We ran r2SCAN on hexagonal Sm$_3$CuSiS$_7$ [No. 173] (remark: signs depend on the cell's orientation) and found that its ionic contribution to the electro-optic coefficient r$_{33}$ is -0.94 pm/V, its ionic contribution to the electro-optic coefficient r$_{13}$ is 0.47 pm/V, its ionic contribution to the electro-optic coefficient r$_{51}$ is 0.01 pm/V and its ionic contribution to the electro-optic coefficient r$_{41}$ is 0.01 pm/V.
We ran r2SCAN on BaBPO5 [P3121] (remark: signs depend on the cell's orientation) and found that its ionic contribution to the electro-optic coefficient r$_{11}$ is 0.32 pm/V and its ionic contribution to the electro-optic coefficient r$_{41}$ is -0.28 pm/V.